crystal	symmetry	case	functional	remark	result
amorphous ZrO$_{2}$ capacitor with TiN(001) electrodes	-	model's 16 O atoms bonded to three Zr and one Ti in the amorphous ZrO2 in a stack	PBEsol on r2SCAN geometries	atoms' shifts narrowly missed their lab check; one small model of the interface; the stack has a lower, rebuilt form; the shift's zero is unsure by a few tenths of an eV	mean oxygen 1s core-level binding-energy shift (initial state) from the average over the amorphous ZrO$_{2}$ region 3 to 5.5 Å from the metal 0.39 eV; lowest oxygen 1s core-level binding-energy shift (initial state) from the average over the amorphous ZrO$_{2}$ region 3 to 5.5 Å from the metal 0.12 eV; highest O 1s binding energy shift in the initial-state approximation, relative to the average binding energy in amorphous ZrO$_{2}$ at 3–5.5 Å from the metal 0.67 eV
second intermediate in the aqueous cleavage of the Si-N bond of Si(OH)3-NH2 (a cluster model of silicon nitride) by F⁻	-	2 further explicit waters, etchant at 1 mol/L, associative path; at this point: adduct	B3LYP-D4/C-PCM	-	silicon–nitrogen separation along the bond to the leaving group 1.971 Å; internuclear separation R(Si–F) of the new bond 1.723 Å; ∠(new bond, bond to LG) 174 degrees
reaction cyclo[C(CHCH3)CHCHCHCH]* → cyclo[C(CH)CHCHCHCH]* + CH3* on Ni-terminated δ-Ni2Si(100) (axes b < a < c)	-	-	harmonic transition-state theory on RPBE//rev-vdW-DF2	-	log₁₀ of the forward rate constant k$_{f}$ (s⁻¹) at 200 °C -4.1; log₁₀ of the forward rate constant k$_{f}$ (s⁻¹) at 300 °C -1.0; log₁₀ of the forward rate constant k$_{f}$ (s⁻¹) at 400 °C 1.1; log10 of the reverse rate constant in s⁻¹ at 300 °C, per site at unit coverages 5.4; log10 of the fraction of gas-phase collisions with the surface that lead to reaction at 300 °C -10.0
HCOOH adsorbed on Rh(111) already carrying 4.0 CH$_{3}$C adsorbates per square nanometre	-	in-plane cell area 1.01 nm²	RPBE//rev-vdW-DF2	the same calculation in rev-vdW-DF2 missed its lab check on clean surfaces	E$_{ads}$ (negative if bound) 0.06 eV
interstitial O in amorphous In-Ga oxide (In:Ga = 3:1)	-	at a site where it rests at charge 0 as a peroxide ion, with O bonded to In at 2.18 Å, In at 2.20 Å, In at 2.37 Å, and O bonded to Ga at 2.14 Å, In at 2.19 Å	HSE	a learned potential made the glass; not checked against measurements, and a related check on crystals missed; a single hole may be bound too weakly; one site in one model	effective Hubbard correlation energy U of the defect -1.56 eV
gas-phase dissociative ionization e⁻ + SiH3Me → SiH3⁺ + CH3 + 2 e⁻	-	-	r2SCAN-D4//ωB97X-D3(BJ)	not checked against measurements	0 K thermochemical limit for the reaction 11.79 eV
monoclinic HfO2	P21/c	Se on O's site, charge 0, on the O site with 3 Hf at 2.04 to 2.14 Å, atom: O with 4 Hf at 2.06 to 2.26 Å, 4.3 Å from the defect	HSE06 ΔSCF on r2SCAN geometries	such values missed their lab check	O 1s binding energy shift with respect to the corresponding site in the pristine bulk 0.35 eV; O 1s BE shift referenced to the mean over O sites in the pristine host 0.61 eV
amorphous SiO$_{2}$ sandwiched between W(110) electrodes with 1.8 additional O atoms/nm²	-	Si atom (bonded to 3 O at 1.61 to 1.69 Å and 1 Si at 2.39 Å; 2.6 Å into the amorphous SiO2 from the electrode's outer plane) in a stack	PBEsol ΔSCF on r2SCAN geometries	atoms' shifts narrowly missed their lab check; one small model of the interface; the stack has a lower, rebuilt form; the oxide's binding energies are probably too high	Fermi-level-referenced Si 2p binding energy (calibrated with one measured line) 101.99 eV
the gas-phase dissociation InHCl → InCl + H	-	-	B2GP-PLYP-D3(BJ)//ωB97X-D3(BJ)	not checked against measurements	bond dissociation energy at 0 K 0.63 eV
loss of iodine from SiI$_{2}$OC(CH$_{3}$)(CHC(CH$_{3}$)(O))* to form SiIOC(CH$_{3}$)(CHC(CH$_{3}$)(O))* and I* on the RuSi(110) facet (CsCl-type, Ru/Si-terminated)	-	-	harmonic transition-state theory on rev-vdW-DF2	this method missed its lab check on barriers	log₁₀ of the forward rate constant k$_{f}$ (s⁻¹) at 200 °C 9.8; log₁₀ of the forward rate constant k$_{f}$ (s⁻¹) at 300 °C 10.1; log₁₀ of the forward rate constant k$_{f}$ (s⁻¹) at 400 °C 10.3; log10 of the reverse rate constant in s⁻¹ at 300 °C, per site at unit coverages 8.6
e + MnCl(CO)3 → Cl + Mn(CO)3+ + 2e (dissociative ionization, gas phase)	-	-	r2SCAN-D4//ωB97X-D3(BJ)	not checked against measurements	0 K thermochemical limit for the reaction 11.66 eV
pristine (100) surface of TiN	-	reaction HfCl4 → HfCl3* + Cl* at a full inhibitor layer of acetylacetone (enol) (bound by Hacac → C5H7O2* + ½ H2; 3.4 per nm²), less one molecule per cell,, 1.78 nm² periodic slab, gas held at 10 Pa	transition-state theory on optB88-vdW//r2SCAN+rVV10	not checked against measurements; from a constrained structure, not a true saddle; the rate leaves out the wait in a deeper state, so may be far too fast; the top may be a constrained point on the way into the layer; with estimated vibrations	log10 of the site-normalized net reaction rate in s⁻¹ at 150 °C, with competing channels neglected 4.2; log10 of the site-normalized net reaction rate in s⁻¹ at 250 °C, with competing channels neglected 4.1; log10 of the site-normalized net reaction rate in s⁻¹ at 350 °C, with competing channels neglected 4.1
4H-SiC	P63mc	Y on C's site, on the 2a site with 4 Si neighbours at a mean 1.89 Å	HSE	a further charge may be stable; not checked against measurements	lowest stable defect charge state -1 e
methanol adsorbed on clean In$_{0.5}$Ga$_{0.5}$As(110)	-	0.69 intact molecules per nm²	r2SCAN+rVV10	the alloy is an ordered stand-in	shortest O(adsorbate)-Ga(surface) bond length 2.10 Å; largest C-O bond length change upon adsorption 0.023 Å; largest O-H bond length change upon adsorption 0.020 Å; largest C-H bond length change upon adsorption -0.006 Å
GaN(0001), with NH2 on three in four of the top Ga atoms and NH3 on the rest	-	band of the N-H stretch of hydrogen-bonded NH2 bonded to Ga (3 modes per cell), 1.0 nm² cell	r2SCAN+rVV10	the slab has an unscreened polarization field	harmonic freq. (intensity-weighted avg.) 3320 cm-1; harmonic vibrational frequency upon H-to-D isotopic substitution 2415 cm-1
asymmetric 51° (7 -1 2)/(5 -3 -2) bicrystal boundary in TiSi (FeB prototype)	-	-	r²SCAN	a lower structure may exist	V$_{xs}$/A 0.17 Å; min. Si-Si interatomic distance, d$_{min}$ 2.26 Å; smallest distance between an silicon atom and any titanium atom 2.42 Å; min. Ti-Ti interatomic distance, d$_{min}$ 2.65 Å